Computed values

Formula & Space group & Theory & Result \\
\hline
Na2ScCl5 & Cmcm & r2SCAN+rVV10 & calculated smallest direct gap 4.05 eV \\
Ag2TeS3 & Cc & GW (G0W0 from r2SCAN) & calculated smallest direct gap 2.21 eV; QP renormalization factor Z_VBM 0.75; Z factor at the conduction band edge 0.78; calculated E_g^SOC 2.17 eV; calculated minimum vertical band gap in the presence of SOC 2.17 eV \\
CH6LiN5O5 & P21/c & r2SCAN+rVV10 & calculated smallest direct gap 3.59 eV \\
C10H17BN4O5 & P21, no. 4 & r2SCAN+rVV10 & calculated smallest direct gap 3.76 eV \\